First-principles data

HSE06 predicts that the complex formed by Lu at the Hf position and S at the O position in m-hafnium oxide (ground-state configuration in each charge state) (remark: not checked against measurements) has a lowest principal value of the elastic dipole (positive if it expands the crystal) (charge -1, Fermi level at the valence band top) of 0.5 eV, a middle principal value of the elastic dipole (positive if it expands the crystal) (charge -1, Fermi level at the valence band top) of 15.3 eV and a highest principal value of the elastic dipole (positive if it expands the crystal) (charge -1, Fermi level at the valence band top) of 29.2 eV. HSE06 gives the complex formed by Ta at the Hf position and a Hf vacancy in HfZrO$_4$ (HZO) (Pc, no. 7) (atomically ordered alloy, global-minimum geometry for each charge state q) (remark: not checked against measurements) a lowest principal value of the elastic dipole (positive if it expands the crystal) (charge -3, Fermi level at the valence band top) of 0.8 eV, a middle principal value of the elastic dipole (positive if it expands the crystal) (charge -3, Fermi level at the valence band top) of 8.3 eV and a highest principal value of the elastic dipole (positive if it expands the crystal) (charge -3, Fermi level at the valence band top) of 11.3 eV. r²SCAN predicts that the complex formed by Be at the Ga position and Te at the As position in CuAu-I ordered InGaAs$_2$ (P$\bar{4}$m2, no. 115) (atomically ordered alloy, global-minimum geometry for each charge state q) (remark: not checked against measurements) has a lowest principal value of the elastic dipole (positive if it expands the crystal) (charge 0) of -1.0 eV, a middle principal value of the elastic dipole (positive if it expands the crystal) (charge 0) of 0.0 eV and a highest principal value of the elastic dipole (positive if it expands the crystal) (charge 0) of 0.8 eV. HSE06 predicts that the complex formed by Hf at the Ge position and an O vacancy in alpha-quartz germanium dioxide (ground-state configuration in each charge state) (remark: the pair may not be bound; not checked against measurements) has a lowest principal value of the elastic dipole (positive if it expands the crystal) (charge 0) of -0.2 eV, a middle principal value of the elastic dipole (positive if it expands the crystal) (charge 0) of 0.2 eV and a highest principal value of the elastic dipole (positive if it expands the crystal) (charge 0) of 6.3 eV. PBEsol gives the Ru interstitial in wurtzite beryllium oxide (in the lowest-lying minimum on its diffusion path) (remark: a rival form or path lies close; the supercell may bias an open shell's anisotropy; not checked against measurements) a lowest principal value of the elastic dipole (positive if it expands the crystal) (charge +1, Fermi level at the valence band top) of 19.3 eV, a middle principal value of the elastic dipole (positive if it expands the crystal) (charge +1, Fermi level at the valence band top) of 25.1 eV and a highest principal value of the elastic dipole (positive if it expands the crystal) (charge +1, Fermi level at the valence band top) of 45.8 eV. HSE06 predicts that Hf on Al's site next to Zr on Al's site in alpha-Al2O3 (R-3c) (in its lowest form at each charge) (remark: the supercell may bias an open shell's anisotropy; not checked against measurements) has a lowest principal value of the elastic dipole (positive if it expands the crystal) (charge +1, Fermi level at the valence band top) of 32.5 eV, a middle principal value of the elastic dipole (positive if it expands the crystal) (charge +1, Fermi level at the valence band top) of 36.2 eV and a highest principal value of the elastic dipole (positive if it expands the crystal) (charge +1, Fermi level at the valence band top) of 36.2 eV. HSEsol predicts that the complex formed by Mg at the Ga position and an As vacancy in zinc-blende gallium arsenide (F$\bar{4}$3m, no. 216) (ground-state configuration in each charge state) has a lowest principal value of the elastic dipole (positive if it expands the crystal) (charge -1, Fermi level at the valence band top) of -12.5 eV, a middle principal value of the elastic dipole (positive if it expands the crystal) (charge -1, Fermi level at the valence band top) of -10.8 eV and a highest principal value of the elastic dipole (positive if it expands the crystal) (charge -1, Fermi level at the valence band top) of -2.7 eV. HSE06 predicts that the complex formed by Mo at the In position and interstitial O in bixbyite indium oxide (Ia$\bar{3}$, no. 206) (ground-state configuration in each charge state) (remark: not checked against measurements) has a lowest principal value of the elastic dipole (positive if it expands the crystal) (charge +3, Fermi level at the valence band top) of 4.2 eV, a middle principal value of the elastic dipole (positive if it expands the crystal) (charge +3, Fermi level at the valence band top) of 7.3 eV and a highest principal value of the elastic dipole (positive if it expands the crystal) (charge +3, Fermi level at the valence band top) of 10.7 eV.